In6GaP3Sb4 (Cm); PET-MAD-S 1.6+D3(BJ) (machine-learned potential); polycrystalline shear modulus in the Voigt-Reuss-Hill approximation 25.19 GPa; VRH-averaged elastic modulus E 65.06 GPa; Γ-point frequency of the computational cell's topmost phonon branch 321.7 cm⁻¹; ν (Hill average) 0.292; estimated Vickers hardness (empirical correlation) 3.803 GPa; polycrystalline longitudinal elastic wave velocity vl 3.969 km s⁻¹
intermetallic Ta4Ir(110) surface (I4/m), 10.1 Å film; PBEsol; surface energy γ 3.6 J/m^2
MoSSe (R3m); optB88-vdW; electron effective mass 0.73 m_e
intermetallic LaScNi2Sn2 (C2/m), neutral Ni monovacancy (VNi), 24-atom cell, from the pure elements; HSE06 (remark: doubtful: it includes the strain energy of another functional's geometry); formation energy E_f 1.3 eV